First-principles data

DFT-r2SCAN predicts that tetragonal V₄AlSn (P4/mmm, no. 123) has a mean interband ε2 from 800 to 2500 nm of 16.
DFT-r2SCAN predicts that orthorhombic PdSnSe₂ (Pmn2₁, no. 31) has a states at Fermi level with spin-orbit coupling of 0.24 per eV per atom.